At the HSE06 on r2SCAN geometries level, a Zn atom (bonded to 4 O; 3.77 Å from the defect) at an O vacancy with one H 2.7 Å away (charge -1; as H on metal; the missing O was bonded to 4 Zn; the metals nearest to the vacant site are Zn at 1.6 Å, Zn at 1.7 Å, Zn at 1.7 Å, Zn at 2.8 Å and Zn at 3.1 Å) in non-crystalline In-Zn oxide of metal composition In:Zn = 1:5 (remark: such values missed their lab check; a learned potential made the glass; metals trap two of the electrons, and in HSE06 such forms are almost never as stable as charge +1) shows a C_Q(⁶⁷Zn) of 22.2 MHz. At the DD-PBE0 on HSE06 geometries level, As on N's site next to F on N's site in wurtzite GaN (P63mc) (charge +1, spin 1/2, about C1 symmetry, nucleus: Ga with 4 N at 1.93 to 1.95 Å, 5.1 Å from the atom with the most spin) (remark: this charge is never the stable one; the isotropic part lacks core polarization) shows an isotropic hf interaction constant a of ⁶⁹Ga of 47.6 MHz and a dipolar hyperfine coupling T(⁶⁹Ga) (A∥ = A_iso + 2T) of 3.17 MHz. At the HSE06-D3//r2SCAN+rVV10 level, N2H4 adsorbed on Ge(100)-(2×1), with one Cl on each dimer atom (coverage 0.78 per nm², intact) (remark: not checked against measurements) shows a binding energy to the surface (negative if bound) of -0.59 eV. According to r²SCAN, an ordered alloy with Zn substituting for 1 of 16 Mo atoms in Mo (molybdenum) (Im-3m) (charge-neutral Mo₁₅Zn cell with Pm-3m symmetry, uniaxial tensile loading along [100], all other stress components relaxed to zero) has a transverse strain along [010] at 15% tensile strain of -4.6 %. At the HSE06 (relaxed in HSE06) level, F_O in amorphous In-Ga-Zn-O (In:Ga:Zn = 2:3:1) (O site coordinated by one Ga (1.86 Å), one Zn (2.05 Å) and two In (2.10, 2.30 Å) in the pristine host) (remark: a learned potential made the glass; not checked against measurements; one site in one model) shows a Fermi level, counted upwards from the conduction band minimum, at which the ion takes two electrons and parts into a neutral O vacancy and a distant ion (charge +1) of 0.46 eV. At the r2SCAN+rVV10 level, a cluster of 6 Mn atoms on the bare InP(110) surface (most stable 3D or vertical isomer) shows a shortest Mn-Mn internuclear distance in the cluster of 2.59 Å, a shortest interatomic distance to P in the surface of 2.39 Å, a q_B(cluster) of 3.00 e, a cluster-projected net spin moment, Hirshfeld scheme of 0.2 μ_B and an adhesion energy relative to the free cluster frozen in its supported geometry (positive = bound) of 10.95 eV. At the level of a mean-field microkinetic model on optB88-vdW//rev-vdW-DF2 (worse than guessing on published processes), thermal ALD of Ti5Si3 on Si/Ti-terminated Ti5Si3(0001) from Ti(N(CH3)2)2Cl2, then SiH2Cl2 (doses: 10 Pa for 2 s then 100 Pa for 10 s, with 5 s purges) (remark: this model missed its lab check; growth from the precursor alone may be false; the model has no sink for the precursor's carbon, so any that stays limits growth; some by-products' volatility is assumed; no growth of Ti5Si3, with solid TiCl3 favoured; that may be false, as this functional puts deposition too far uphill) shows a net Si GPC at 100 °C of 0.00 atoms/nm² and a net Ti GPC at 100 °C of 0.00 atoms/nm². At the r2SCAN+rVV10 level, one S atom on free-standing graphene with a 21.8° tilt boundary of pentagons and heptagons (remark: bonds of the sheet break open; a lower site may be missing; the atom probably desorbs more easily than it passes) shows a ZPE correction to the penetration barrier, from the adsorbed state of 0.02 eV. According to RPBE//r2SCAN+rVV10, the removal of one surface atom as Rh(g) on Rh(100) surface carrying 13.9 adsorbed sulfur atoms per nm², with no termination before adsorption (simulation cell with a 1.15 nm² cross-section parallel to the surface) (remark: not checked against measurements; a rebuilt layer, which a real surface needn't reach; an upper bound; r2SCAN+rVV10's magnetism here may be an artefact) has a removal energy at the easiest site found, with any ligands taken from the surface of 5.20 eV. According to HSE06, Ni on Ti's site in tetragonal SrTiO3 (I4/mcm) (charge -2, spin 1, about C4h symmetry, nucleus: Ni with 6 O at 2.04 Å, part of the defect and with the most spin) (remark: transition-metal guests' couplings missed their lab check; much of the isotropic part may be the PAW potential's error; some of the distortion may be the host's own; the orbital term is left out, and may be large) has a ⁶¹Ni A-tensor principal value (smallest in magnitude) of 72.9 MHz, an intermediate-magnitude principal value of the ⁶¹Ni hyperfine tensor of 73.0 MHz, a largest-magnitude principal value of the ⁶¹Ni hyperfine tensor of 73.0 MHz and a core-polarisation contribution to a_iso(⁶¹Ni) of 86.5 MHz. According to transition-state theory on RPBE//r2SCAN+rVV10, the reaction SiCl2(g) + H* → SiHCl2* (insertion in a surface bond) at a surface Si atom on H-covered 3C-SiC(001)-2×1 (1.52 nm² cell) (remark: not checked against measurements) has a log10 of the rate in s⁻¹ per unoccupied site for gas-phase reactant at 1 Torr crossing the barrier at 1100 °C of -1.9, a log10 of the rate in s⁻¹ per unoccupied site for gas-phase reactant at 1 Torr crossing the barrier at 1350 °C of -1.3 and a log10 of the rate in s⁻¹ per unoccupied site for gas-phase reactant at 1 Torr crossing the barrier at 1600 °C of -0.8. According to HSE06, N on Si's site next to interstitial C in diamond cubic Si (Fd-3m) (net spin 0 μB at charge +1 and 1 μB at charge 0) (remark: such energies were too low in their lab check) has a vertical emission energy for radiative electron capture at charge state +1 of 0.54 eV, a vertical absorption energy for exciting an electron from the defect at charge 0 to the conduction band of 0.95 eV, a vertical transition energy for radiative hole capture, initial charge state 0 of 0.19 eV and a vertical excitation energy from the VBM to the defect level, initial charge state +1 of 0.60 eV. According to rev-vdW-DF2//r2SCAN+rVV10, the ligand transfer F* + BCl3 → Cl* + BFCl2, which hands Cl to a top Ga atom (originally bonded to 5 F; already with 2 Cl in place of as many F) on 5-coordinated surface site of GaF₃ (01-12) (simulation cell with a 2.01 nm² cross-section parallel to the surface) (remark: r2SCAN+rVV10 missed its lab check on barriers; a higher saddle may lie on the way; other bonds change too) has an E(TS) − E(adsorbed state) of 1.69 eV and an effective barrier including desorption, defined as the largest rise from any state to a later state of 1.69 eV. According to BEEF-vdW on rev-vdW-DF2 geometries, an ordered monolayer of the amine C8H19N (R-NH2 → RNH2*, R = octyl) on bare θ-TaN(0001), ending in Ta (3.84 molecules per nm², 2 per cell) (remark: not checked against measurements; the uncoated surface has a lower, rebuilt form) has a monolayer formation energy per molecule from the uncoated substrate and the vapor (negative values favorable) of -1.28 eV. According to r²SCAN, Ga diffusion via vacancies in IrSi (iridium monosilicide) (Pnma) (substitutional on the Si site, paired with a Si vacancy, b < a < c setting) (remark: not checked against measurements) has a vacancy–solute binding energy, positive for attraction of 0.15 eV. According to HSE06, Ta incorporated on the Al sublattice (Ta_Al) in α-alumina (R-3c) (total magnetic moment 3 μB for q = -1 and 2 μB for q = -2) (remark: one vibration describes it poorly; such barriers missed their lab check, and real ones can be far lower) has a ΔE_b for electron capture, q = -1 (classical, from potential energy curves along the configuration coordinate) of 1.08 eV. According to rev-vdW-DF2, the band of the Si-O stretch of OH bonded to Si (one mode per cell) at the reacting site after the step O-SiMe3* + GaMe3 → O-GaMe2* + SiMe4 (earlier: SiMe3(NMe2) binds at O-H and loses NMe2 as HNMe2) on hydroxylated (101) face of α-cristobalite SiO₂ with 4.9 OH nm⁻² present as single silanols (cell covering 1.6 square nanometres) (remark: such values missed their lab check in r2SCAN+rVV10; the product may have lower forms) has a ν̃_harm of 890 cm^-1. According to HSE06-D3(BJ)//r2SCAN+rVV10, the reaction MgCl2(N2H4)* + N2H4(g) → MgCl2(N2H4)2* at a top Mg atom (originally bonded to 5 O) on bare MgO(100) (1.41 nm² cell) (remark: not checked against measurements; a state may be metastable) has a ΔE_rxn for the ligand-uptake step of -1.17 eV. At the LAK with a full core hole on r2SCAN geometries level, the O atom (of those within 4 Å) whose 1s level changes most at an O vacancy (charge +2) in amorphous InGaZnO_x (In/Ga/Zn molar ratio 4/1/1) (remark: such values missed their lab check; a learned potential made the glass; some sites include a lasting rearrangement of the glass) shows an O K-edge NEXAFS centroid shift scatter (1σ, N = 31 sites) of 0.26 eV, an average shift in the center of gravity of the O K-edge absorption relative to the same atom without the defect (5 sites with 2 In and 1 Ga nearest neighbors) of -0.16 eV, an O K-edge XANES centre-of-gravity shift relative to the defect-free host at the same atom, averaged over the 4 sites coordinated by 2 In, 1 Ga and 1 Zn of -0.22 eV, a mean O K-edge center-of-mass shift with respect to the defect-free structure at the same site, 5 sites bonded to 3 In of -0.16 eV, a mean O K-edge center-of-mass shift with respect to the defect-free structure at the same site, 6 sites bonded to 4 In of -0.21 eV and an O K-edge XANES centre-of-gravity shift relative to the defect-free host at the same atom, averaged over the 4 sites coordinated by 1 In, 1 Ga and 1 Zn of 0.16 eV. At the r2SCAN+rVV10 level, tetragonal (P42/nmc) Hf0.5Zr0.5O2 with Pr on 12.5% of the cation sites and compensating vacancies on 3.12% of the O sites (stress-free, one quasi-random Hf14Zr14Pr4O62 cell) (remark: not checked against measurements; the tetragonal cell is distorted, and is tetragonal only on average) shows a mean high-frequency relative permittivity of 4.85. According to rev-vdW-DF2 with HSE06 band edges, Te on P's site in zinc-blende AlP (F-43m) (with the pure elements as reservoirs) (remark: not checked against measurements) has a formation energy with the Fermi level at midgap of 0.72 eV and a ground-state defect charge for E_F − E_V = E_g/2 of 1 e. According to r²SCAN, CdTe (cadmium telluride) (F-43m) (under equibiaxial tensile strain in the (100) plane, relaxed along the normal) (remark: not checked against measurements; in r2SCAN an instability sets in before the peak; the crystal gives way abruptly) has a theoretical biaxial strength at the first true-stress peak of 7.76 GPa and an in-plane equibiaxial strain ΔL/L_0 at the stress peak of 26 %. According to RPBE//r2SCAN+rVV10, the reaction N-H* + AlH3(NMe3) → N-AlH2(NMe3)* + H2 (first ligand exchange) on AlN(10-10), with one NH2 on each top Al and one H on each top N (0.93 nm² cell) (remark: r2SCAN+rVV10 missed its lab check on barriers; a higher saddle may lie on the way; a lower path may exist) has an E_act (adsorbed reactants → TS) of 1.20 eV and a relative energy of the TS (separated reactants = 0) of 1.11 eV. At the r²SCAN level, La incorporated on the Hf sublattice next to an interstitial Cu atom (La_Hf–Cuᵢ) in monoclinic hafnium oxide (charge state -2) (remark: such values missed their lab check) shows an initial-state ΔBE(O 1s) vs. defect-free crystal (single atom at r = 3.3 Å from defect center) of -0.55 eV, an initial-state ΔBE(O 1s) vs. defect-free crystal (single atom at r = 3.4 Å from defect center) of -0.51 eV, an initial-state ΔBE(O 1s) vs. defect-free crystal (single atom at r = 3.5 Å from defect center) of -0.68 eV, an initial-state O 1s BE shift vs. pristine bulk (one atom at 3.7 Å from the defect center, lower-valued of 2 distinct environments there) of -0.54 eV, an initial-state O 1s core-level binding energy shift relative to the pristine crystal for an atom 3.7 Å from the defect center (higher value of 2 inequivalent site types at that distance) of -0.33 eV and an initial-state ΔBE(O 1s) vs. defect-free crystal (single atom at r = 4.2 Å from defect center) of -0.25 eV. According to transition-state theory on HSE06-D3(BJ)//r2SCAN+rVV10, the reaction N-SiH2(NH2)* + NH3 → N-SiH(NH2)2* + H2 (co-reactant's ligand exchange; following N-H* + SiH2(NEt2)2 → N-SiH2(NEt2)* + HNEt2 and then N-SiH2(NEt2)* + NH3 → N-SiH2(NH2)* + HNEt2; the grafted Si is bonded to one NH of the surface) on β-Si₃N₄(0001) (NH₂: 6.0/nm², NH: 6.0/nm²) (calculated in a cell of 1.50 square nanometers) (remark: r2SCAN+rVV10 missed its lab check on barriers) has a log10 of the first-order rate constant in s⁻¹ for barrier crossing from the adsorbed state at 300 °C of -2.0 and a log10 of the first-order rate constant in s⁻¹ for barrier crossing from the adsorbed state at 400 °C of 0.0. At the HSE06 level, F incorporated on the O sublattice next to F incorporated on the O sublattice (F_O–F_O) in C-type yttrium oxide (charge -1, spin 1/2, about C1 symmetry, nucleus: Y with 4 O at 2.19 to 2.34 Å and 1 F at 2.34 Å, with the most spin) shows a net spin within the atom's Voronoi cell of 0.215 electrons, a s-projected spin magnetization within the atom's PAW sphere of 0.013 electrons, a p-orbital spin population in the atom's PAW sphere of 0.024 electrons, a N_d↑ − N_d↓ in the atom's PAW sphere of 0.119 electrons and a f-orbital spin population in the atom's PAW sphere of 0.003 electrons. At the RPBE on r2SCAN geometries level, Sb diffusion via vacancies in CuAl₂ (copper dialuminide) (I4/mcm) (on the Al sublattice, in a pair with one Al vacancy) (remark: the same calculation in r2SCAN missed its lab check; an upper bound) shows an activation energy for diffusion with a frozen-in vacancy concentration of 0.42 eV. At the optB88-vdW//rev-vdW-DF2 level, the reaction cyclo[CCCHCH(O)CHCH]* → cyclo[CCCHCCH(O)CH]* + H* on Ir(100) (remark: not checked against measurements) shows a surface reaction energy ΔE, each adsorbate in its own cell of 1.04 eV. At the r2SCAN+rVV10 + transition-state theory with a kT/h prefactor level, an O vacancy near the interface of an amorphous Al₂O₃ layer on a MoS₂ monolayer (1.5 Å into the amorphous Al2O3 from interface 1, total charge +2, reaction: H in the O vacancy + H on a nearby anion → the vacancy + H2) (remark: one path at one site in one model; may include a change elsewhere in the stack; not checked against measurements) shows a common logarithm of the forward rate coefficient in s⁻¹, with zero-point correction, at 125 °C of -3.8 and a common logarithm of the forward rate coefficient in s⁻¹, with zero-point correction, at 400 °C of 3.3. At the r2SCAN-D4/SMD//B3LYP-D4 level, the GeH₂(GeH₃)-H germanium model cluster with its Ge-H bond oxidized by H₂O₂ + HF in aqueous solution (concerted oxidation pathway, 3 extra explicit waters, 1 mol L⁻¹ pre-associated etchant) (remark: this method missed its lab check) shows a ΔG(separated reactants → reactant complex) at 25 °C of 23.6 kJ mol⁻¹, a G_TS − G_reactants (separated reactants) for forming Ge-O and H-O, breaking Ge-H and O-O and transferring H, at 25 °C of 84.4 kJ mol⁻¹ and a Gibbs free energy of the product complex relative to the separated reactants at 25 °C of -341.6 kJ mol⁻¹. According to PW6B95-D3(BJ)//ωB97X-D3(BJ), the vapor-phase conversion of RuF₅ to Ru(CH₃N(CH₃)NH)F₄ by protonolysis with (CH₃)₂NNH₂ (byproduct HF) (remark: the same calculation in ωB97M-V missed its lab check on activation energies) has a H(TS) − H(separated reactants) at 298 K on the doublet (S = 1/2) surface of -156.9 kJ mol⁻¹. At the r2SCAN on r2SCAN+rVV10 geometries level, intact adsorbed SO2 on Ru(0001) slab with an ordered (2×2) overlayer of O adatoms in threefold hcp positions (¼ monolayer) (adsorbed at a surface density of 0.99 × 10¹⁴ per cm²) shows an adsorbate-modified work function of 5.93 eV.